DFT results

AlEt3 adsorbed on amorphous HfO2 with 6.7 F per nm², coverage 0.84 per nm², intact by r2SCAN+rVV10 (remark: one small patch, and a learned potential made the glass; the surface is metastable, as it has a lower form) → shortest C(adsorbate)-Hf(surface) bond length 2.68 Å, shortest Al(adsorbate)-O(surface) bond length 1.89 Å, maximum adsorption-induced Al–C bond length change 0.090 Å